Simulation summary

## activated complex in the gas-phase protolytic reaction Ga(C2H5)3 + CH3C(O)OH → Ga(CH3C(O)O)(C2H5)2 + C2H6, singlet reaction channel
ωB97X-D3(BJ) results
Ga···C separation in the bond undergoing cleavage: 2.17 Å
MBO of the breaking Ga–C bond: 0.58
H···O separation in the bond undergoing cleavage: 1.21 Å
MBO of the breaking H–O bond: 0.50
bond-forming Ga···O distance: 2.01 Å
Mayer bond order (MBO) of the Ga–O bond being formed: 0.52